O vacancy near the SiO2/4H-SiC(1-100) interface, distance to interface 2 = 2.6 Å, in a-SiO2, Si coordination number 2 / HISS (remark: one site in one model; a metastable level in HSE06; the same calculation in HSE06 missed its lab check) / +2/+1 CTL referenced to the 4H-SiC VBM 0.86 eV / +1/0 CTL referenced to the 4H-SiC VBM 0.11 eV
amorphous SiO2 with 4.1 OH per nm², N atom (in C4H12N2Sn; bonded to 2 C and Sn) of the adsorbed product of the step O-H* + O-Sn(NMe2)3* → (O)2Sn(NMe2)2* + HNMe2 (earlier: Sn(NMe2)4 binds at O-H and loses NMe2 as HNMe2), coverage 0.69 per nm² / r2SCAN on r2SCAN+rVV10 geometries (remark: one small patch, and a learned potential made the glass; the surface is metastable, as it has a lower form; the product may have lower forms) / N Bader charge (ground state) -1.22 e / final-state partial charge on N from Bader analysis, including the charge of the core hole -1.15 e / number of electrons gained by the adsorbate on core-hole formation from Bader analysis, which overestimates the charge transfer 0.18